Simulation summary

compound & space group & case & method & remark & result \\
\hline
LiYbSi & P-6m2 & - & MACE-MPA-0 (machine-learned potential) & - & volume 21 Å³/atom \\
Sc$_{4}$CoCu$_{3}$ & P4/mmm & - & MACE-MPA-0 (machine-learned potential) & - & bulk modulus 86 GPa \\
SNF$_{3}$ & Pnma & - & vdW-DF-cx & doubtful: it includes the strain energy of another functional's geometry & formation energy -0.9 eV/atom \\
C$_{12}$H$_{10}$Cl$_{2}$HgN$_{2}$O$_{4}$ & P-1 & - & vdW-DF3-opt2 & - & calculated smallest direct gap 2.030 eV \\
Zr4TiZn5 & P4/mmm & - & SevenNet-0 (machine-learned potential) & - & lowest optical phonon at the zone centre (negative if imaginary) 43.89 cm⁻¹ \\
La$_{3}$In$_{2}$Ge$_{4}$ & C2/m & - & WC & doubtful: it includes the strain energy of another functional's geometry & formation energy -0.6 eV/atom \\
La2Se2HF & P-6m2 & - & hybrid DFT (HSE06) & - & formation energy -2.5 eV/atom \\
NbZrW$_{2}$C$_{4}$ & P2/m & - & DFT (r2SCAN) & - & formation energy -0.4 eV/atom \\
CSe$_{2}$ (carbon diselenide) & Pbcn & - & HSE06+D3 & - & calculated band gap 3.1 eV \\
C$_{6}$H$_{9}$N$_{3}$Se$_{2}$ & P2$_{1}$ & - & r²SCAN+D3(BJ) & - & volume 13 Å³/atom \\
BaLiBi & P63/mmc & - & QSGW & - & calculated smallest direct gap 1.192 eV \\
Ru$_{3}$CoAgAl$_{4}$ & Fmm2 & +3.6% biaxial strain in the (001) plane & hybrid DFT (HSE06) & - & net magnetic moment 0.3 μB/atom \\